Simulation summary

## Zn2PBr in P3m1
PBE+D3(BJ) results
volume: 23 Å³/atom